DFT results

HN(CH3)2 on the bare (100) surface of ZrN (coverage 0.73 per nm², intact) was studied in rev-vdW-DF2, where its shortest bond from adsorbate N to surface Zr equals 2.49 Å.